DFT results

CoGe₂ (space group C2/m) / mBEEF (remark: doubtful: it includes the strain energy of another functional's geometry) / energy of formation -0.11 eV/atom
BaB2SiS6 (space group P1) / r2SCAN / lowest optical phonon at the zone centre (negative if imaginary) 81.56 cm⁻¹